MgNi$_4$O$_8$ (R$\bar{3}$m, #166), temperature: 300, mass of: Mg, mass: 58.7
functional: Boltzmann equation in r2SCAN+U, with Mg's mass set to 58.7
remark: without scattering by spins
r2SCAN+U phonon thermal conductivity in the b direction at 300 K from the Boltzmann transport equation with one element's atomic mass changed: 34.58 W/(m K)
κ$_{ph}$ ∥ c (300 K, phonon BTE, r2SCAN+U, mass of one atomic species changed): 11.70 W/(m K)

orthorhombic nickel(II) arsenate, temperature: 300, grain: 50, mass of: Ni, mass: 138.9
functional: Boltzmann equation in r2SCAN+U, with Ni's mass set to 138.9
remark: without scattering by spins
r2SCAN+U phonon thermal conductivity in the b direction at 300 K from the Boltzmann transport equation with one element's atomic mass changed: 11.21 W/(m K)
κ$_{ph}$ ∥ c (300 K, phonon BTE, r2SCAN+U, mass of one atomic species changed): 13.82 W/(m K)
directionally averaged κ$_L$ (300 K, 50 nm grains, r²SCAN+U phonon BTE, one element's mass modified): 4.28 W/(m K)

chromium niobate (C2/m, #12), temperature: 300, mass of: Nb, mass: 180.9
functional: Boltzmann equation in r2SCAN+U, with Nb's mass set to 180.9
remark: without scattering by spins
r2SCAN+U phonon thermal conductivity in the b direction at 300 K from the Boltzmann transport equation with one element's atomic mass changed: 29.13 W/(m K)
κ$_{ph}$ ∥ c (300 K, phonon BTE, r2SCAN+U, mass of one atomic species changed): 16.63 W/(m K)

CsGdHgTe$_3$ (Cmcm, #63), temperature: 300, mass of: Cs, mass: 39.0
functional: Boltzmann equation in r2SCAN+U, with Cs's mass set to 39
remark: without scattering by spins
r2SCAN+U phonon thermal conductivity in the b direction at 300 K from the Boltzmann transport equation with one element's atomic mass changed: 0.29 W/(m K)
κ$_{ph}$ ∥ c (300 K, phonon BTE, r2SCAN+U, mass of one atomic species changed): 0.76 W/(m K)

monoclinic Gd$_2$MoO$_6$, temperature: 300, grain: 50, mass of: Gd, mass: 45.0
functional: Boltzmann equation in r2SCAN+U, with Gd's mass set to 45
remark: without scattering by spins
r2SCAN+U phonon thermal conductivity in the b direction at 300 K from the Boltzmann transport equation with one element's atomic mass changed: 2.66 W/(m K)
κ$_{ph}$ ∥ c (300 K, phonon BTE, r2SCAN+U, mass of one atomic species changed): 3.50 W/(m K)
directionally averaged κ$_L$ (300 K, 50 nm grains, r²SCAN+U phonon BTE, one element's mass modified): 2.28 W/(m K)

BaNi$_2$(AsO$_4$)$_2$ (R$\bar{3}$, #148), temperature: 300, mass of: Ba, mass: 39.1
functional: Boltzmann equation in r2SCAN+U, with Ba's mass set to 39.1
remark: without scattering by spins
r2SCAN+U phonon thermal conductivity in the b direction at 300 K from the Boltzmann transport equation with one element's atomic mass changed: 5.77 W/(m K)
κ$_{ph}$ ∥ c (300 K, phonon BTE, r2SCAN+U, mass of one atomic species changed): 2.17 W/(m K)

YMoO$_3$ (Pnma, #62), temperature: 300, mass of: Y, mass: 138.9
functional: Boltzmann equation in r2SCAN+U, with Y's mass set to 138.9
remark: without scattering by spins
r2SCAN+U phonon thermal conductivity in the b direction at 300 K from the Boltzmann transport equation with one element's atomic mass changed: 1.97 W/(m K)
κ$_{ph}$ ∥ c (300 K, phonon BTE, r2SCAN+U, mass of one atomic species changed): 1.46 W/(m K)

Ni2SiO4 (Fd-3m), temperature: 300, mass of: Si, mass: 72.6
functional: Boltzmann equation in r2SCAN+U, with Si's mass set to 72.6
remark: without scattering by spins
r2SCAN+U phonon thermal conductivity in the b direction at 300 K from the Boltzmann transport equation with one element's atomic mass changed: 29.74 W/(m K)
κ$_{ph}$ ∥ c (300 K, phonon BTE, r2SCAN+U, mass of one atomic species changed): 29.74 W/(m K)